triclinic Ba4Pt4Ga6SnPb [P1, #1] | r2SCAN meta-GGA | calculated bandgap 0.00 eV
tetragonal ZrS (zirconium monosulfide) [P4/nmm, #129] | DFT-LDA | electronic DOS in a window of about ±0.2 eV centered on the Fermi energy 0.646 states/eV per atom | mean Fermi speed 5.086 10⁵ m/s
rhombohedral Sc2ZnAl3 [R-3m, #166], niobium dopant on a scandium site, 1 in 8 | r2SCAN+SOC | electronic DOS in a window of about ±0.4 eV centered on the Fermi energy 0.592 states/eV per atom
tetragonal CePdAl3 [I4mm, #107], (100)-oriented surface, 4.3 Å film | TM | work function Φ 4.19 eV
tetragonal ScGeO [P4/nmm, #129] | AM05 | electronic DOS in a window of about ±0.4 eV centered on the Fermi energy 0.196 states/eV per atom
cubic TiBi [P213, #198] | r2SCAN meta-GGA | ΔE_f -0.17 eV atom⁻¹
monoclinic Sb2Si2O7 [C2/m, #12] | r2SCAN meta-GGA | reciprocal of the direction-averaged inverse hole effective mass 1.163 mₑ
tetragonal Ti2CoGa [P4/mmm, #123], palladium dopant on a cobalt site, 1 in 8 | GGA-PBEsol | cell length a 2.771 Å | lattice constant c 7.317 Å | ⟨d_NN⟩ (dopant site, 12-fold coordination) 2.680 Å | change in average atomic volume 1.202 %
monoclinic Sc5CO5 [C2/m, #12], (100)-oriented surface, 14.2 Å film | HSEsol | calculated bandgap 0.00 eV
trigonal Zr3CuAl3Si2 [P31m, #157], neutral antisite zirconium on the copper sublattice, 54-atom cell | GGA-PBEsol | electronic DOS in a window of about ±0.4 eV centered on the Fermi energy 0.507 states/eV per atom
CaAuZn2, (010) thin film, about 10 Å thick (on the ordered crystal's own axes) | BEEF-vdW | work function Φ 3.08 eV
tetragonal Ti2PdSi2 [P4/mbm, #127], (100)-oriented surface, 6.2 Å film | MS-B86bl | electronic DOS in a window of about ±0.2 eV centered on the Fermi energy 0.649 states/eV per atom
trigonal MnTa2S4Se2 [P3m1, #156], zirconium dopant on a tantalum site (site 1 of 2), 1 in 8 | HSE06 hybrid DFT (remark: not the ground state; doubtful: it includes the strain energy of another functional's geometry) | substitution energy -0.80 eV
orthorhombic Hf5C4N [Immm, #71], (010)-oriented surface, 4.6 Å film | GGA-PBEsol | surface energy 2.07 J/m2
Fr2TaSCl5 [I4mm], Br substituting for Cl (site 1 of 2), 1 in 20 | HSE06 hybrid DFT | calculated widest gap in the density of states around E_F 3.470 eV | calculated energy of the lowest unoccupied state relative to the highest occupied state 3.470 eV
hexagonal Ag2V3S6Se [P-62m, #189], (10-10)-oriented surface, 14.1 Å film | r2SCAN meta-GGA | average nearest-neighbour interatomic distance 2.347 Å | film thickness (nucleus to nucleus) 12.95 Å | smallest interatomic separation 2.179 Å
monoclinic Cs2PbZn2S4 [C2/m, #12] | HSE03+SOC | calculated minimum direct energy gap 2.249 eV | reciprocal of the direction-averaged inverse hole effective mass 1.143 mₑ
trigonal Fe2CoNi3 [P-3m1, #164] | EAM (force field) | C44 50.87 GPa | VRH Poisson's ratio 0.331 | aggregate compressional wave velocity V_P 5.205 km/s | speed of sound (shear waves, polycrystal) 2.615 km/s | θ_D^el 390.8 K
tetragonal VCuGa2 [P4/mmm, #123], neutral antisite vanadium on the gallium sublattice, 32-atom cell, from the pure elements | PET-MAD-S 1.6 (machine-learned potential) | energy of formation 0.49 eV
hexagonal Ti5In [P-62m, #189] | GGA-PBEsol | lowest ω_opt(Γ) (< 0 if imaginary) 116.8 cm-1
Ni [R-3m], neutral Ni interstitial, 27-atom cell, from the pure elements | HSE06 hybrid DFT (remark: doubtful: it includes the strain energy of another functional's geometry) | energy of formation 5.52 eV
rhombohedral Li12Ta3BiO16 [R3m, #160] | SCAN | effective mass of electrons 1.93 mₑ
trigonal Zr2Si (dizirconium silicide) [P31m, #157], aluminum dopant on a silicon site (site 1 of 2), 1 in 9 | GGA-PBEsol | electronic DOS in a window of about ±0.4 eV centered on the Fermi energy 0.895 states/eV per atom
luzonite Cu3AsS4, iodine dopant on a sulfur site, 1 in 16 | HSE06 hybrid DFT | electronic DOS in a window of about ±0.4 eV centered on the Fermi energy 0.085 states/eV per atom
trigonal Fr2NbF6 [P-3m1, #164] | r2SCAN meta-GGA | electronic DOS in a window of about ±0.4 eV centered on the Fermi energy 0.922 states/eV per atom
triclinic Ta2WMoSe8 [P1, #1], sulfur dopant on a selenium site (site 7 of 8), 1 in 16 | r2SCAN+rVV10 | substitution energy -0.66 eV
orthorhombic Al2PAs [Pmn21, #31], (100)-oriented surface, 9.8 Å film | DFT-LDA (remark: doubtful: it includes the strain energy of another functional's geometry) | surface energy 0.89 J/m2
tetragonal Nb2MnSi2 [P4/mbm, #127], (100)-oriented surface, 9.5 Å film | GGA-PBEsol (remark: not the ground state) | surface energy 2.88 J/m2
tetragonal Tl2SeI4 [I4/mmm, #139], neutral interstitial oxygen, 28-atom cell, from the pure elements | r2SCAN meta-GGA | energy of formation -0.94 eV
tetragonal MgNbPt2 [P4/mmm, #123], (110)-oriented surface, 10.1 Å film | optB88-vdW | work function Φ 4.59 eV
β-TaNO [P21/c], Mg substituting for Ta, 1 in 8 | r2SCAN meta-GGA | cell length a 5.049 Å | length of lattice vector b 4.940 Å | lattice constant c 5.323 Å | ⟨d_NN⟩ (dopant site, 7-fold coordination) 2.118 Å | change in average atomic volume 2.028 %
Sb4Te3 [R-3m], P substituting for Te (3-fold site), 1 in 12 | r2SCAN+D3(BJ) | substitution energy 0.54 eV